Simulation summary

HfF4(100) with a single extra HfF4 formula unit, reaction Hf(Me2amd)2* + F* + H(Me2amd)(g) → Hf(Me2amd)3* + HF(g) (Me2amd = N,N'-dimethylacetamidinate) at the added Hf atom (originally bonded to 6 F), 1.52 nm² supercell; HSE06-D3(BJ)//r²SCAN+rVV10 (remark: not checked against measurements; a state may be metastable); reaction energy of the ligand's uptake: 0.21 eV
6-fold site of α-AlF3(01-12), reaction AlCl2* + F* + SiCl4(g) → AlCl3* + SiFCl3(g) at a top Al atom (originally bonded to 6 F), 1.92 nm² supercell; rev-vdW-DF2//r²SCAN+rVV10 (remark: not checked against measurements; a state may be metastable); reaction energy of the ligand's uptake: 0.68 eV
surface-fluorinated monoclinic HfO2(-111) (F coverage: 18.3 atoms/nm²), reaction Hf* + NMe3(g) → Hf(NMe3)* at a top Hf atom (originally bonded to 6 F; already out on the surface, 6.3 Å from its lattice site), reconstructed surface, 1.31 nm² cell; ωB97M-V//r²SCAN+rVV10 (remark: not checked against measurements; the surface has many rebuilt forms, and lower ones may exist; the surface is metastable, as it has a lower form); reaction energy of the ligand's uptake: -2.02 eV
GaF3(01-12) surface at a six-coordinate site, reaction Ga(NMe2)2* + F* + Ga(NMe2)3(g) → Ga(NMe2)3* + GaF(NMe2)2(g) at a top Ga atom (originally bonded to 6 F), 2.01 nm² supercell; rev-vdW-DF2//r²SCAN+rVV10 (remark: not checked against measurements; a state may be metastable); reaction energy of the ligand's uptake: -0.72 eV